Within r2SCAN+U, FeScO3 [Pm-3m] is found to have an energy of formation of -2.09 eV per atom.
Within PBE, Ir5Ru2V [Cmmm, orthorhombic] is found to have a shear modulus of 201 GPa and a Young's modulus of 500 GPa.
Within r2SCAN, Li3Y2AsP2 [R-3m] is found to have a density of 3.81 g/cm³, an energy above competing phases of 16 meV/atom and a cohesive energy of 4.16 eV/atom.
Within r2SCAN, the (103) surface of YPd2Ga2 [I4/mmm] is found to have a work function of 4.29 eV.
Rb3K2Fe2F9 [C2/c] was studied in r2SCAN+U, where its net moment equals 0.00 μB per atom.
LiMnP [Pnma, orthorhombic] was studied in r2SCAN, where its energy of formation equals -0.73 eV per atom.
Within r2SCAN, BNiV [Cmcm, orthorhombic] is found to have an energy above competing phases of 43 meV/atom and a states at Fermi level of 0.61 per eV per atom.
Within PBE, MoSi2-type Ti2Zn is found to have a net moment of 0.00 μB per atom.
LuS6TlZr [Pmmm, orthorhombic] was studied in r2SCAN+rVV10, where its volume equals 22.5 Å³ per atom.
Mn6Zn2N [I4/mmm] was studied in r2SCAN, where its shear modulus equals 29 GPa and its Young's modulus equals 77 GPa.
TmScS3 [R32] was studied in PBE0 (remark: 4f levels left out), where its band gap by PBE0 equals 3.57 eV.
Within r2SCAN+rVV10, Cl6SiTl2 [Fm-3m, cubic] is found to have a volume of 24.5 Å³ per atom.
Bi2Li3Nd [P-3m1, trigonal] was studied in r2SCAN, where its density equals 6.80 g/cm³, its energy above competing phases equals -24 meV/atom and its states at Fermi level equals 0.02 per eV per atom.
Within r2SCAN+rVV10, AsKV [P4/nmm, tetragonal] is found to have a volume of 24.5 Å³ per atom.
Within PBE, ZnNiMn3O8 [Cm] is found to have a net moment of 0.54 μB per atom.
Ba2MoO6W [I4/mmm, tetragonal] was studied in r2SCAN+U, where its energy of formation equals -2.69 eV per atom.
Within r2SCAN+D4, Br2OSe [Cm, monoclinic] is found to have a volume of 32.8 Å³ per atom.
Si2Tc2U [I4/mmm, tetragonal] was studied in r2SCAN, where its net moment equals 0.44 μB per atom.
Within r2SCAN, H4MgNi2 [I4/mmm, tetragonal] is found to have a density of 4.74 g/cm³, a cohesive energy of 2.95 eV/atom and a states at Fermi level of 0.24 per eV per atom.
Within r2SCAN, AgCl3F2K2 [P4/mmm, tetragonal] is found to have a density of 3.14 g/cm³, an energy above competing phases of 65 meV/atom and a cohesive energy of 2.93 eV/atom.
Within PBEsol+DMFT at 600 K with a fixed double counting, paramagnetic, NNa2Ni [P-3m1, trigonal] (double counting: fixed, kelvin: 600) is found to have a paramagnet's gap by DMFT of 0.0 eV, a mass enhancement by DMFT of 1.4, an electronic heat capacity coefficient γ by DMFT, per formula unit of 3.9 mJ/(mol K²), a paramagnet's largest lasting local moment along one axis by DMFT of 0.1 μB and a largest instantaneous local moment along one axis by DMFT of 1.09 μB.
CePt2Rh [P3121, trigonal] was studied in r2SCAN, where its theoretical band gap equals 0.00 eV.
MgMn2Co6Ge4 [P6/mmm] was studied in r2SCAN, where its theoretical least direct gap equals 0.20 eV.
Within r2SCAN, IrLiO3 [C2/c, monoclinic] is found to have a net moment of 0.00 μB per atom.